DFT results

crystal; symmetry; case; functional; remark; film resistivity ρ at t = 5 nm, T = 295 K [uOhm cm]; film resistivity ρ at t = 10 nm, T = 295 K [uOhm cm]; film resistivity ρ at t = 20 nm, T = 295 K [uOhm cm]
Ru2Al3; I4/mmm, No. 139; J ⟂ [100] within the (001) surface plane, single crystal, Fuchs-Sondheimer-type diffuse surfaces with p = 0; r2SCAN + a Boltzmann size-effect model; "not checked against measurements; its bulk resistivity comes from a calculation that missed its lab check"; 11.2; 8.80; 7.50